At the r2SCAN+rVV10 level, Si(nPr)(OMe)3 adsorbed on Mo(110), with half a layer of O in threefold hollows (2×1) (not dissociated, surface concentration 0.55E14 cm-2) shows a total Bader charge summed over the adsorbate atoms, net of nuclear charge of 0.07 e and a ΔΦ of -0.95 eV.